DFT results

With r2SCAN+U, we obtain for Mn4La3SrO12 (Im-3m, cubic) a magnetic moment of 0.75 μB/atom. Experimentally, La0.75Sr0.25MnO3 (alloy) has a saturation moment per atom of 0.78 μB (single crystal, 4.2 K).

With r²SCAN, we obtain for Ca5AgO6 (C2/m) a magnetic moment of 0.00 μB/atom.